DFT results

r2SCAN ΔSCF on HSE06 geometries predicts that a Si atom (bonded to 4 Si at 2.36 to 2.43 Å; 0.5 Å into the Si from the interface) in a stack of SiO2 on Si(001) under 1.5% biaxial tension (remark: atoms' shifts narrowly missed their lab check; one small model of the interface; the frozen core made Si's shifts 12% too large in test molecules) has a core-level Si 2p binding-energy shift (relative to the mean line inside the Si) of 0.05 eV. HSE06 ΔSCF gives a Si atom (bonded to 4 O at 1.60 to 1.63 Å; 1.4 Å into the amorphous SiO2 from the Si/SiO2 interface at the channel's upper face) in a stack of HfO₂/SiO₂/Si(110) (remark: atoms' shifts narrowly missed their lab check; one small model of the interface; the frozen core made Si's shifts 12% too large in test molecules; includes this model's interface dipole) a core-level Si 2p binding-energy shift (relative to the mean line inside the Si) of 2.99 eV. HSE06 ΔSCF gives a Si atom (bonded to 4 O at 1.59 to 1.63 Å; 5.5 Å into the amorphous SiO2 from the interface at the C face (000-1) of 4H-SiC) in a stack of SiO₂/4H-SiC (polar faces, model 2) (remark: atoms' shifts narrowly missed their lab check; one small model of the interface; the frozen core made Si's shifts 12% too large in test molecules; includes this model's interface dipole) a core-level Si 2p binding-energy shift (relative to the mean line inside the 4H-SiC) of 2.69 eV. HSE06 ΔSCF on r2SCAN geometries gives a Bi–N defect pair (Bi_Si–Nᵢ) in diamond cubic Si in #227 (charge +2, atom: Si with 1 N at 1.74 Å, 2 Si at 2.32 Å and 1 Bi at 2.77 Å, 1.7 Å from the defect) (remark: such values missed their lab check; one k-point can split like atoms by about 0.3 eV; the frozen core may make Si's shifts 10 to 20% too large) a core-level Si 2p binding-energy shift (relative to the perfect crystal) of 1.70 eV.